Simulation summary

LAK on r2SCAN geometries run on Ga2O3 in the amorphous phase, O atom (bonded to 3 Ga; 3.87 Å from the defect) at interstitial H (charge -1; as H on metal; nearest metals Ga at 1.6 Å, Ga at 2.0 Å, Ga at 2.7 Å, Ga at 2.9 Å and Ga at 2.9 Å) (remark: such values missed their lab check; a learned potential made the glass; usually not the lowest form at this charge) finished: C_Q(¹⁷O) = 3.87 MHz
RPBE on r2SCAN geometries run on HfN (Fm-3m, No. 225), vacancy-mediated La diffusion, substitutional on the Hf site, paired with V_Hf (remark: the same calculation in r2SCAN missed its lab check) finished: activation energy of diffusion at a fixed vacancy concentration = 4.12 eV
PBEsol run on polar o-Hf0.75Zr0.25O2 with 6.25% of the cations replaced by Gd and 1.56% of the O sites left vacant as compensation, zero external stress, single Hf23Zr7Gd2O63 SQS cell, lowest-lying free (unconstrained) switching path found, 32-f.u. cell (remark: not checked against measurements) finished: ferroelectric switching energy barrier = 47.8 meV per formula unit
PBEsol (partly with r2SCAN force constants) + T-matrix and Boltzmann transport run on wurtzite ZnO (P63mc), Mn on Zn's site, neutral, 5 unpaired electrons, 1e20 defects/cm³ (remark: the same calculation in r2SCAN missed its lab check; leaves out scattering by the defect's spin or reorientation; the longest shear waves are probably too slow) finished: mean rate of pure mass-difference scattering of phonons by defects at 0.5 THz = 0.00032 ns⁻¹, mean rate of pure mass-difference scattering of phonons by defects at 1 THz = 0.0049 ns⁻¹
rev-vdW-DF2 run on otherwise H-covered Si(111), band of the Si-H stretch of SiH bonded to three Si (2 modes per cell) at the reacting site after the step SiHCl3(g) → SiHCl2* + Cl* (at two neighbouring top atoms (bare Si and bare Si)), 1.2 nm² cell (remark: the product may have lower forms) finished: harmonic vibrational frequency (intensity-weighted average) = 2109 1/cm
HSE06 run on m-HfO2, C–Sc complex (C(O)–Sc(Hf)), most stable geometry for each charge state (remark: it may have changed its form; not checked against measurements) finished: change in defect formation energy at -2% biaxial strain in the (001) plane for charge state +3, with the Fermi level at the VBM = -261 meV
r²SCAN run on monoclinic ZrO2, Hf–H complex (Hf(Zr)–H(i)), in the q = +1 charge state (remark: such values missed their lab check, which had only other elements) finished: initial-state shift in Zr 3d core-electron binding energy (ΔCEBE) from its perfect-crystal value, for a single atom 2.9 Å from the defect center = 0.28 eV, Zr 3d binding energy shift from the defect-free crystal in the initial-state approximation, for one atom 3.3 Å from the defect centre (lower value of 2 site types at this distance) = 0.17 eV, initial-state Zr 3d core-level binding energy shift relative to the pristine crystal for an atom 3.3 Å from the defect center (higher value of 2 inequivalent site types at that distance) = 0.35 eV
transition-state theory on HSE06-D3(BJ)//r2SCAN+rVV10 with a ωB97M-V cluster correction run on (101) face of α-cristobalite (SiO2) bearing 4.9 single silanols (≡Si–OH) per square nanometre, reaction O-SiHCl2* + OH → O-SiCl2* + H2O (hydrogen abstraction by a radical; following O-H* + SiHCl3 → O-SiHCl2* + HCl; the grafted Si is bonded to one O of the surface), 1.63 nm² supercell (remark: not checked against measurements; a higher saddle may lie on the way; depends by tenths of an eV on whether the radical is hydrogen-bonded; depends on whether the radical takes a hydrogen bond; the saddle covers only a later part of the step) finished: log₁₀(k/s⁻¹) from the initial state at 100 °C = -6.7, log₁₀(k/s⁻¹) from the initial state at 200 °C = -2.8, log₁₀(k/s⁻¹) from the initial state at 300 °C = -0.2, log₁₀(k/s⁻¹) from the initial state at 400 °C = 1.5
r2SCAN on HSE06 geometries run on wurtzite GaN (P63mc), Sc on Ga's site next to interstitial F, charge 0, spin 1/2, about Cs symmetry, nucleus: Ga with 4 N at 1.89 to 1.96 Å, 1.89 Å from the atom with the most spin (remark: this charge is never the stable one; the isotropic part lacks core polarization; in a test radical the isotropic part was over 25% off the all-electron value) finished: gallium-69 contact hyperfine constant = -105 MHz, b(⁶⁹Ga) (axial hf term, A∥ = a + 2b) = 2.30 MHz
TASK run on O vacancy with 2 N in place of 2 O beside it near the interface of SiO2 on the polar faces of GaN, interface 1, GaN (0001) (Ga face)/amorphous SiO2, d = 0.7 Å into the SiO2 (remark: one site in one model; shallow levels aren't counted; involves a charge at which two N have bonded as N2 or its anion; the defect moves or rebonds away from this site; includes a wider rearrangement of the stack; its depth differs with its charge) finished: most stable defect charge state with the Fermi energy at the valence-band maximum of GaN = 3 e, stable charge state for the Fermi level at the GaN conduction band minimum = -1 e
r2SCAN with semicore states run on amorphous In-Ga oxide (In:Ga = 2:1), O atom (bonded to 2 In and 1 Ga at 1.87 to 2.13 Å), defect-free, quenched sample 6 (remark: such values missed their lab check; a learned potential made the glass) finished: C_Q(¹⁷O) = 4.90 MHz
RPBE on rescaled rev-vdW-DF2 geometries run on Pd in place of one Nb atom 2.2 Å below the Nb(110) surface (remark: the same calculation in rev-vdW-DF2 missed its lab check on pure metals) finished: Pd-for-Nb substitution energy vs. solid palladium and niobium = -0.29 eV, energy of segregation from the corresponding site 4.6 Å deep to this site (negative if favorable) = 0.53 eV
rev-vdW-DF2 run on zinc-blende ZnS(110), with one H2S for each top Zn, a third of them split into SH and H, band of the torsion of SH2 bonded to Zn (one mode per cell) at the reacting site after the step S-H* + MoO2Cl2 → S-MoO2Cl* + HCl, 1.2 nm² cell (remark: the product may have lower forms; less sure, as it couples to atoms that were held) finished: harmonic vibrational frequency = 315 1/cm
RPBE-D3//r2SCAN+rVV10 run on acetylacetone (enol) adsorbed on hydroxylated MgO(111), with 13.1 bridging OH per nm², coverage 1.09 per nm², reacted: split into C5H7O2 (unbound) and H (on O), 1 O-H bond opened (remark: not checked against measurements; other products may be lower) finished: reactive adsorption energy from the gas (negative if exothermic) = -0.90 eV
r²SCAN run on added oxygen atom in amorphous W39Si23N38, in one cell, at the most stable site, with nearby atoms Si 1.61, Si 1.62, N 2.50 Å away (remark: a most stable site has a host atom moved to another place, and a lower one may have been missed; a learned potential made the glass) finished: Bader effective charge of O = -1.64 e, rough estimate of the partial volume of oxygen = 19.7 Å³, Δr_max over all host atoms (found for N) = 2.08 Å
LAK on r2SCAN geometries run on amorphous indium gallium zinc oxide with an atomic ratio of In:Ga:Zn = 2:1:3, metal with a share of the trapped electrons at an O vacancy (charge 0) (remark: such values missed their lab check, which had only other elements; a learned potential made the glass; some sites may ionize in a larger cell; some sites include a lasting rearrangement of the glass) finished: mean magnitude of the ¹¹⁵In quadrupolar coupling constant C_Q over 24 sites where that atom is In = 246 MHz, lowest absolute value of C_Q(¹¹⁵In) across 24 sites occupied by indium = 83 MHz, upper end of the range of ¹¹⁵In C_Q magnitudes at 24 indium sites = 461 MHz, 1σ spread in the magnitude of C_Q(¹¹⁵In) across 24 In sites = 94 MHz, average absolute ¹¹⁵In quadrupole coupling constant C_Q for the 4 sites where In is bonded to 3 O = 327 MHz, average absolute ¹¹⁵In quadrupole coupling constant C_Q for the 15 sites where In is bonded to 4 O = 232 MHz
r²SCAN run on amorphous indium gallium zinc oxide with an atomic ratio of In:Ga:Zn = 1:3:6, Ga atom (bonded to 4 O; 3.51 Å from the defect) at an O vacancy holding one H (charge +1; as H on metal; the missing O was bonded to 1 In, 1 Ga and 2 Zn; nearest metals Zn at 1.9 Å, Zn at 2.0 Å, Ga at 2.4 Å, In at 2.4 Å and Zn at 2.9 Å) (remark: not checked against measurements; a learned potential made the glass; without the cell's charged background, about 0.2 eV higher per unit of positive charge; with the core hole its sign may differ) finished: initial-state ΔBE(Ga 1s) vs. the Ga mean in the defect-free film = 0.21 eV, initial-state Ga 1s core-level shift (CLS) from the same atom's binding energy in the pristine structure = -0.07 eV
HSE06 on r2SCAN geometries run on amorphous InGaO_x (In/Ga = 1/5), Ga atom (with a share of the trapped electrons; neighbours O at 1.85, 1.91 and 1.98 Å; nearest metal Ga at 2.44 Å; 4.99 Å from the defect) at interstitial H (charge -1; as a hydroxyl; nearest metals Ga at 2.6 Å, Ga at 2.6 Å, Ga at 2.7 Å, Ga at 2.8 Å and Ga at 3.0 Å) (remark: such values missed their lab check; a learned potential made the glass; metals trap two of the electrons, and in HSE06 such forms are almost never as stable as charge +1; includes a lasting rearrangement of the glass) finished: ⁷¹Ga C_Q = -31.8 MHz, EFG tensor asymmetry = 0.65
PBEsol on HSE06 geometries run on wurtzite AlN (P63mc), Be on Al's site next to C on N's site, charge -1, spin 1/2, about C3v symmetry, nucleus: C with 3 Al at 1.90 Å, part of the defect and with the most spin finished: isotropic HFCC for ¹³C = 41.2 MHz, b(¹³C) (where A∥ = a + 2b) = 50.8 MHz, Voronoi spin population of the atom = 0.595 electrons
PBEsol on r2SCAN geometries run on Ge_i in a-C:H with 36 at.% H, in charge state +1, EF = (E_VBM + E_CBM)/2, averaged over the most favourable site per cell (remark: not checked against measurements; the glass is a bond-switching model; charge or spin leaves the guest in some cells; the glass settled further in some cells) finished: formation energy in the Ge-rich limit (bulk Ge reference) = 3.26 eV, incorporation energy relative to an isolated Ge atom = -0.89 eV
r2SCAN on r2SCAN+rVV10 geometries run on clean Cu2O(111), C atom (in C13H17HfO; bonded to H, 2 C and Hf; one of 8 alike) of reacted Hf(MeCp)2Me(OMe) (split into C13H17HfO (on O) and CH3 (on Cu)), coverage 0.81 × 10¹⁴ cm⁻² (remark: another termination may be more stable; the surface is metastable, as it has a lower form; includes a rearrangement of the slab; other products may be lower) finished: ground-state QTAIM charge of C = -0.15 e, Q_Bader of C (final state, incl. core-hole charge) = -1.29 e, Bader electrons gained by the adsorbate upon core-hole creation (overestimates the charge transfer) = 0.18, initial-state ΔBE(C 1s) range across like atoms (max − min) = 0.26 eV
LAK on r2SCAN geometries run on amorphous In-Zn oxide (In:Zn = 5:1), Zn atom (bonded to 4 O at 1.90 to 2.11 Å), defect-free, quenched sample 6 (remark: such values missed their lab check; a learned potential made the glass) finished: ⁶⁷Zn C_Q = 23.0 MHz
LAK on r2SCAN geometries run on amorphous InZnO_x (In/Zn = 2/1), Zn atom (bonded to 4 O at 1.94 to 2.01 Å), pristine structure from quench run 6 (remark: such values missed their lab check; a learned potential made the glass) finished: ⁶⁷Zn C_Q = -8.5 MHz
PBEsol ΔSCF on r2SCAN+rVV10 geometries run on Si3N4(0001) (β phase, NH2: 6.0 nm⁻², NH: 6.0 nm⁻²), Cl atom (in Cl3H5HfN3Ti; bonded to Ti; accepting 2 H bonds from N) of the adsorbed product of the step Hf-N-H* + TiCl4 → Hf-N-TiCl3* + HCl (earlier: HfCl4 binds at N-H and loses Cl as HCl, then NH3 replaces the grafted group's Cl with NH2, releasing HCl (three times)), coverage 0.67 × 10¹⁴ cm⁻² (remark: its lab check passed, but had no case like this; the product may have lower forms) finished: Cl 2p3/2 BE (vs. E_vac of the adsorbate-free surface, one-point calibration to experiment) = 201.36 eV